When the recoil ejection of Al from the surface of bare Al(110) (kick along the outward normal to the Al atom, which has 7 Al-Al bonds to the surface and is outermost, 0.90 nm² cell at 0 K, one trajectory after a recoil of 4.102 eV) is calculated with r2SCAN molecular dynamics, the ΔPE at 92.94 fs is 3.32 eV and the ΔPE at 116.28 fs is 3.54 eV. We ran r2SCAN molecular dynamics on one impact of a neutral 8 eV He atom on clean W(100) (normal incidence, impact parameters 0.77 Å to top-layer W and 1.23 Å to W at depth 1.5 Å, slab at 0 K, depth measured from the topmost host atom, positive inward) (remark: one trajectory, not a mean) and found that its ΔPE at 0.7 fs is 0.03 eV, its ΔPE at 4 fs is 0.12 eV, its ΔPE at 7.3 fs is 0.32 eV, its ΔPE at 10.8 fs is 1.21 eV, its ΔPE at 14.6 fs is 6.01 eV and its ΔPE at 16 fs is 4.40 eV. When the recoil ejection of Si from the surface of Si(111), with one H on each top Si atom (kick along the outward normal to the Si atom, which has 4 Si-Si bonds to the surface and lies 2.26 Å below the highest atom, 1.15 nm² cell at 0 K, one trajectory after a recoil of 13.28 eV) is calculated with r2SCAN molecular dynamics, the ΔPE at 49.03 fs is 8.40 eV, the ΔPE at 60.52 fs is 9.80 eV, the ΔPE at 75.92 fs is 10.86 eV, the ΔPE at 93.03 fs is 11.45 eV and the ΔPE at 115.03 fs is 11.57 eV. We ran r2SCAN molecular dynamics on the recoil ejection of SiH from the surface of H-terminated Si0.5Ge0.5(100)-(2×1) (one H per dimer atom) (kick 25° from the outward normal at a random open azimuth to the group SiH as a whole, which has 3 Si-Ge bonds to the surface and whose Si lies 1.47 Å below the highest atom, 1.22 nm² cell at 0 K, one trajectory after a recoil of 8.095 eV) and found that its ΔPE at 8.74 fs is 1.28 eV, its ΔPE at 16.92 fs is 3.26 eV, its ΔPE at 29.1 fs is 5.24 eV, its ΔPE at 45.59 fs is 5.70 eV, its ΔPE at 68.07 fs is 6.12 eV and its ΔPE at 100.56 fs is 6.70 eV.